Computed values

Si: silicon with 2 Pt and 2 H added, structure b450d7
functional: r²SCAN
ΔE vs. initial structure: -1.30 eV